First-principles data

| Crystal | Space group | Case | Method | Remark | Result |
|---|---|---|---|---|---|
| Cl/Ge(001)-(2×1) | - | reaction SiH4(g) + Cl* → H* + SiH3Cl(g) (exchange with a surface group; the two bonds swap partners) at a surface Ge atom, in-plane supercell area 2.56 nm² | RPBE//r²SCAN+rVV10 | not checked against measurements | activation barrier (from the adsorbed state) 1.56 eV; transition-state energy (relative to the separated reactants) 1.88 eV; reverse barrier (from the adsorbed products) 1.43 eV; overall barrier (largest rise from any state to a later one, desorption included) 1.88 eV |
| tetragonal (P42/nmc) HfO$_{2}$ co-doped with Al on 12.5% and Ce on 6.25% of the cation sites, with compensating vacancies on 3.12% of the O sites | - | zero stress, one Hf$_{26}$Al$_{4}$Ce$_{2}$O$_{62}$ special quasirandom structure (SQS) | r²SCAN+rVV10 | the tetragonal cell is distorted, and is tetragonal only on average | mean Bader charge of Al 2.58 e; mean Bader charge of Hf 2.73 e; mean Bader charge of Ce 2.42 e; mean Bader charge of O -1.39 e |
| H_fcc/Ru(0001) at θ_H = 1 | - | N atom (in C8H25N4Ti, which has no bond to the surface; bonded to H, 2 C and Ti) of reacted Ti(NMe2)4 (turned into C8H25N4Ti (with H from the slab, with no bond to the surface)), adsorbate coverage of 0.99 per nm² | PBEsol ΔSCF on r²SCAN+rVV10 geometries | its lab check passed, but had no case like this; other products may be lower; the hole is probably overscreened in this small cell; a charge-transfer final state, so the main line may lie higher | core-level N 1s binding energy (from the Fermi level, calibrated to one measured line) 400.79 eV |
| wurtzite GaN | P6$_{3}$mc | B$_\text{Ga}$-B$_\text{Ga}$, lowest formation energy configuration for each q | DFT-HSE06 | not checked against measurements | lowest principal value of the elastic dipole (positive if it expands the crystal) (charge +1, Fermi level at the valence band top) -30.3 eV; middle principal value of the elastic dipole (positive if it expands the crystal) (charge +1, Fermi level at the valence band top) -26.8 eV; highest principal value of the elastic dipole (positive if it expands the crystal) (charge +1, Fermi level at the valence band top) -13.6 eV |
| amorphous GaZnO_x (Ga/Zn = 5/1) | - | O vacancy holding one H (charge 0; as H on metal; the missing O was bonded to 3 Ga; nearest metals Ga at 1.6 Å, Ga at 1.8 Å, Ga at 2.0 Å, Ga at 3.5 Å and Ga at 3.5 Å) | LAK on r²SCAN geometries | not checked against measurements; a learned potential made the glass; the structure isn't a minimum in HSE06; this form is never the stable one in HSE06 | standard deviation of the whole ESR pattern from In, Ga and H hyperfine splittings 63.3 mT; standard deviation of the whole ESR pattern from In, Ga and H hyperfine splittings (without the nucleus that adds most) 18.0 mT; participation ratio of the spin (as a share of a cell of about 170 atoms) 0.043 |
| electron-attachment-induced dissociation of gaseous GeI into I⁻ and a neutral germanium atom | - | - | B2GP-PLYP-D3(BJ)//ωB97X-D3(BJ) | not checked against measurements; an atom's spin-orbit lowering may be too small | thermochemical threshold energy at 0 K 0.00 eV |
| Li and P co-doped wurtzite GaN (4.17% and 4.17% of cation sites, respectively) | - | zero stress, one Ga$_{44}$Li$_{2}$P$_{2}$N$_{48}$ special quasirandom structure (SQS) | r²SCAN+rVV10 | - | effective coordination number of Ga 3.9; mean bond length of Ga 1.938 Å; effective coordination number of Li 3.9; mean bond length of Li 2.018 Å; effective coordination number of P 4.0; mean bond length of P 1.687 Å |
| OH-terminated amorphous SiO$_{2}$ (4.1 OH nm⁻²) | - | Hf atom (bonded to 4 Br, and to 2 O of the surface) of intact adsorbed HfBr4, adsorbate coverage of 0.69 per nm² | HSE06 ΔSCF on r²SCAN+rVV10 geometries | not checked against measurements; one small patch, and a learned potential made the glass; the surface is metastable, as it has a lower form; less sure for a transition metal in a compound | core-level Hf 4f7/2 binding-energy shift (relative to Hf bonded to 4 Br in gaseous HfBr4) -0.96 eV |